BaLuO2Cl in Cmcm / HSE06 / calculated band gap: 5.12 eV
Rb$_2$TlInH$_4$ in Amm2 / DD-RSH-CAM with spin-orbit coupling / calculated band gap: 1.36 eV
magnesium ditelluride (MgTe$_2$) in P2$_1$/c / r2SCAN / calculated band gap: 1.43 eV
Zr2Al2C3 in R-3m / r2SCAN / calculated band gap: 0.00 eV